Calculated properties

crystal	symmetry	system	method	remark	result
InP	F-43m	S on P's site at the In core of the 30° Shockley partial, Burgers vector 1/6⟨112⟩, line along ⟨110⟩, glide plane (111), core structure: glide set, with its core atoms paired along the line, one defect per 16.7 Å of line	HSE06 on r2SCAN geometries	not checked against measurements	thermodynamically stable defect charge state at the core, E_F at 65% of the band gap above the VBM 1 e; ground-state charge of the defect in bulk material away from the dislocation, Fermi level 65% of the gap above the valence band edge 1 e
an extra La atom in hydrogenated amorphous silicon carbonitride (SiCN:H) with 21% H	-	Fermi level at mid-gap	r2SCAN+rVV10 on r2SCAN geometries	not checked against measurements; the glass is a bond-switching model; the guest binds to a flaw of the glass in some cells	equilibrium charge state 1 e
interstitially incorporated Sn in amorphous HfO2	-	Fermi level at mid-gap	HSE06 on r2SCAN geometries	not checked against measurements; a learned potential made the glass	equilibrium charge state 2 e
interstitially incorporated Li in amorphous TeO2	-	Fermi level at mid-gap	HSE06 on r2SCAN geometries	not checked against measurements; a learned potential made the glass	equilibrium charge state 1 e
an extra Rh atom in amorphous SiOₓ with x = 1.75	-	Fermi level at mid-gap	PBEsol on r2SCAN geometries	not checked against measurements; the glass is a bond-switching model	equilibrium charge state 0.00 e
AlAs	F-43m	interstitial Cu at the Al core of the perfect 60° dislocation, Burgers vector 1/2⟨110⟩, line along ⟨110⟩, glide plane (111), core structure: glide set, with a 5/7 ring and a single period, one defect per 16.1 Å of line	HSE06 on r2SCAN geometries	not checked against measurements	thermodynamically stable defect charge state at the core, midgap Fermi level -1 e; thermodynamically stable defect charge state in bulk, midgap Fermi level 1 e
SiC	F-43m, No. 216	tin on the silicon sublattice at the Si-core 90° Shockley partial dislocation, Burgers vector 1/6⟨112⟩, line along ⟨110⟩, glide plane (111), core structure: glide set, with the double-period reconstruction, one defect per 12.3 Å of line	HSE06 on r2SCAN geometries	not checked against measurements	thermodynamically stable defect charge state at the core, midgap Fermi level 0.00 e; thermodynamically stable defect charge state in bulk, midgap Fermi level 0.00 e
interstitially incorporated Al in amorphous As2Se3	-	Fermi level at mid-gap	PBEsol on r2SCAN geometries	the same calculation in r2SCAN missed its lab check; a learned potential made the glass; the guest binds to a flaw of the glass in some cells	equilibrium charge state 1 e
GaAs	F-43m, No. 216	F_i at the Ga core of the full 60° dislocation, Burgers vector 1/2⟨110⟩, line along ⟨110⟩, glide plane (111), core structure: glide set, with a 5/7 ring and a single period, one defect per 16.0 Å of line	HSE06 on r2SCAN geometries	not checked against measurements	thermodynamically stable defect charge state at the core, midgap Fermi level -1 e; thermodynamically stable defect charge state in bulk, midgap Fermi level -1 e; bulk defect level (+1/-1) above E_v 0.23 eV
an extra Ni atom in amorphous GeO2	-	Fermi level at mid-gap	PBEsol on r2SCAN geometries	not checked against measurements; a learned potential made the glass	equilibrium charge state 1 e
interstitially incorporated K in amorphous ZnSnO3	-	Fermi level at mid-gap	PBEsol on r2SCAN geometries	not checked against measurements; a learned potential made the glass	equilibrium charge state 1 e
an extra Ni atom in hydrogenated amorphous silicon, with 10% H	-	Fermi level at mid-gap	PBEsol on r2SCAN geometries	not checked against measurements; a learned potential made the glass	equilibrium charge state 0.00 e
interstitially incorporated Rh in amorphous HfAl2O5	-	Fermi level at mid-gap	PBEsol on r2SCAN geometries	not checked against measurements; a learned potential made the glass	equilibrium charge state 1 e
interstitially incorporated Rh in amorphous AlN	-	Fermi level at mid-gap	r2SCAN+rVV10 on r2SCAN geometries	not checked against measurements; a learned potential made the glass; no lower charge was tried	equilibrium charge state -1 e
interstitially incorporated Li in amorphous HfSiO4	-	Fermi level at mid-gap	r2SCAN+rVV10 on r2SCAN geometries	not checked against measurements; a learned potential made the glass	equilibrium charge state 1 e
interstitially incorporated Rh in amorphous Ga2O3	-	Fermi level at mid-gap	PBEsol on r2SCAN geometries	not checked against measurements; a learned potential made the glass	equilibrium charge state 2 e
extra yttrium atom in CH2-bridged organosilicate glass (SiCOH) with a CH2 bridge fraction of 0.25	-	Fermi level at mid-gap	DD-PBE0 on r2SCAN geometries	not checked against measurements; the glass is a bond-switching model	equilibrium charge state 1 e
Sn_i in a-Si:H ([H] = 10 at.%)	-	Fermi level at mid-gap	r2SCAN	not checked against measurements; a learned potential made the glass; no lower charge was tried	equilibrium charge state 0.00 e
interstitially incorporated La in amorphous Zr2Al2O7	-	Fermi level at mid-gap	r2SCAN+rVV10 on r2SCAN geometries	not checked against measurements; a learned potential made the glass	equilibrium charge state 3 e
interstitially incorporated Mo in amorphous GeSe	-	Fermi level at mid-gap	HSE06 on r2SCAN geometries	not checked against measurements; a learned potential made the glass; no lower charge was tried	equilibrium charge state 0.00 e